DFT results

When ScInN2 [No. 115] (-0.75% uniaxial strain along [001]) is calculated with SevenNet-l3i5 (machine-learned potential), the volume is 15.2 Å³/atom.

We ran GGA-PBEsol on Rh2PdZn3 [No. 123] and found that its volume is 13.3 Å³/atom.

We ran r²SCAN on AlHfIr2 [No. 225] and found that its volume is 15.6 Å³/atom.

When Ta5NbC4 [No. 83] (at 3 GPa) is calculated with CHGNet 0.3.0 (machine-learned potential), the volume is 12.3 Å³/atom.